First-principles data

Zr-site Sr (Sr_Zr) in baddeleyite (ZrO2) (in the growth that favours it most, with chemical potentials relative to the elements of -5.67 eV for Sr and -9.04 eV for Zr) was studied in r2SCAN with HSE06 band edges + a polaron self-interaction correction (remark: not checked against measurements), where its E_f(q = -1, EF = E_VBM) equals 5.37 eV.